Crystal; Case; Functional; Remark; Result
surface reaction AlH₃* + CuI* → AlH₃I* + Cu* on an Al/Cu-terminated η2-CuAl(001) slab in the b < c < a axis setting; -; harmonic transition-state theory on rev-vdW-DF2; this method missed its lab check on barriers; "log10 of the forward rate constant in s⁻¹ (200 °C, per site at unit coverages) 4.2; log10 of the forward rate constant in s⁻¹ (300 °C, per site at unit coverages) 5.6; log10 of the forward rate constant in s⁻¹ (400 °C, per site at unit coverages) 6.5; log10 of the backward rate constant in s⁻¹ (300 °C, per site at unit coverages) 9.0"
reaction Cu(CF3C(O)CC(CF3)O)(hfac)* → Cu(hfac)* + CF3C(O)CC(CF3)O* on Al/Cu-terminated θ-CuAl2(101); hfac: hexafluoroacetylacetonate; harmonic transition-state theory on rev-vdW-DF2; "this method missed its lab check on barriers; the surface itself rearranges"; "log10 of the forward rate constant in s⁻¹ (200 °C) 9.6; log10 of the forward rate constant in s⁻¹ (300 °C) 10.1; log10 of the forward rate constant in s⁻¹ (400 °C) 10.5"